DFT results

Formula	Space group	System	Method	Remark	Result
Si2CGe	P-4m2	-2% (001) biaxial strain	PBE+D3(BJ)	-	lowest q = 0 optical phonon frequency ν_opt (minus sign if imaginary) 133.8 cm^-1
CsCl-type AuLi	-	-	r2SCAN meta-GGA	without LO-TO splitting	highest Γ-point phonon frequency 330 cm^-1